When a SnSSe/ZrS2 van der Waals bilayer in AbC BcA stacking, upper SnSSe layer with S facing ZrS2, Se facing vacuum and Sn in between (site letters run upward, cations lowercase and anions uppercase, layers constrained to equal in-plane lattice constants) is calculated with rev-vdW-DF2 (remark: not checked against measurements; sensitive to the choice of valence shells), the energy relative to AbC AbC stacking is 20.72 meV per unit cell and the interlayer spacing between the facing atomic planes is 3.021 Å.
We ran rev-vdW-DF2 on AbC CaB-stacked PtSSe on SnS2, with PtSSe ordered Se-Pt-S from the bottom (site letters run upward, cations lowercase and anions uppercase, layers constrained to equal in-plane lattice constants) (remark: not checked against measurements; sensitive to the choice of valence shells) and found that its energy relative to AbC AbC stacking is 86.67 meV per unit cell and its interlayer spacing between the facing atomic planes is 3.715 Å.
When a bilayer of PtSSe (Se-Pt-S from the bottom) on PtSe2 midway between AbC AbC and AbC BcA stacking (sites lettered from the bottom, anions in capitals, strained to a common lattice) is calculated with optB86b-vdW (remark: not checked against measurements; sensitive to the choice of valence shells), the energy relative to AbC AbC stacking is 41.84 meV per unit cell and the interlayer spacing between the facing atomic planes is 3.095 Å.